Computed values

| Formula | Symmetry | Method | Result |
|---|---|---|---|
| rhombohedral Br3Cs4GeI3 | R3c | hybrid DFT (HSE06) | computed energy gap 4.23 eV |
| SrSb2S4 | R-3m | r2SCAN+rVV10 | electron density-of-states effective mass 0.78 m₀; minimum directional electron effective mass 0.22 m₀; splitting between the lowest and next conduction bands at the conduction band minimum 0.36 eV; hole DOS mass 1.76 m₀; lowest hole effective mass in any crystal direction 1.51 m₀; maximum eigenvalue of the hole effective-mass tensor 2.53 m₀ |